GGA-PBEsol predicts that a (10-10) film of Pt (roughly 10 Å in thickness, outermost Pt sites occupied by Rh) has an E_vac − EF of 5.37 eV.
WC gives the (110) surface of MgY5Sc4 (P4/mmm) (4.9 Å film) an E_vac − EF of 2.17 eV.
GGA-PBEsol predicts that a (110)-oriented surface of PdAuAgCu (#99) (slab thickness = 8.1 Å) (remark: doubtful) has an E_vac − EF of 4.88 eV.
HISS predicts that a (110) film of Hf5RuRh4 (about 9 Å thick, with Cu for the outermost Rh) has an E_vac − EF of 4.15 eV.
r²SCAN predicts that a (100)-oriented surface of YPt2GaGe (#129) (slab thickness = 4.1 Å) has an E_vac − EF of 3.79 eV.
r2SCAN+rVV10 gives a (110)-oriented surface of NbRh (#51) (slab thickness = 7.8 Å) an E_vac − EF of 4.09 eV.
r²SCAN gives a (110)-oriented surface of IrRhNi2Al4 (#123) (slab thickness = 10.4 Å) an E_vac − EF of 4.87 eV.
v2-sregTM gives a (110)-oriented surface of Ir4Pt5 (#139) (slab thickness = 11.7 Å) an E_vac − EF of 5.65 eV.
r²SCAN gives a (10-10)-oriented surface of Ti3Pd4In2 (#164) (slab thickness = 11.5 Å) an E_vac − EF of 4.20 eV.
HSE predicts that a (110)-oriented surface of TaMn4Al3 (#123) (slab thickness = 4.2 Å) has an E_vac − EF of 4.56 eV.
LDA predicts that a (100)-oriented surface of SrPd2GaSi (#129) (slab thickness = 4.3 Å) has an E_vac − EF of 3.64 eV.
r²SCAN predicts that the (010) surface of Sr3In4Al2 (C2/m) (4.9 Å film) has an E_vac − EF of 2.84 eV.
HSE gives a (111) film of Cu3Sn (≈9-Å-thick layer) (remark: doubtful: this k-mesh is coarse for a metal) an E_vac − EF of 4.71 eV.
r2SCAN+D4 gives the (10-11) surface of SrLa2 (P-3m1) (9.3 Å film) an E_vac − EF of 2.71 eV.
HSE predicts that a (110)-oriented surface of NbPd2 (#139) (slab thickness = 9.4 Å) has an E_vac − EF of 4.71 eV.
r²SCAN gives a (001) film of Ni3P (roughly 10 Å in thickness, outermost Ni sites occupied by Co) (remark: doubtful) an E_vac − EF of 3.62 eV.